VSnPtSe6 (vanadium tin platinum selenide) (space group Cm, monoclinic), nanosheet, 1L nanosheet | rVV10 (remark: doubtful) | ionization potential: 5.39 eV
RuB2 (ruthenium boride) (space group Pmmn, orthorhombic), (100)-oriented surface, film 4.3 angstroms in thickness | r²SCAN+rVV10 | density of states within about 0.2 eV of the Fermi level: 0.364 states/eV per atom
Ca2MnPd7P3 (calcium manganese palladium phosphide) (space group I-4m2, tetragonal) | DFT-PBEsol | density of states within about 0.4 eV of the Fermi level: 0.422 states/eV per atom | spin polarisation near the Fermi level: 7.76 % | largest spin moment on one atom: 4.127 μB
Hf4ZrC5 (space group I4/mmm), neutral Hf interstitial, 50-atom cell | DFT-PBEsol | density of states within about 0.4 eV of the Fermi level: 0.178 states/eV per atom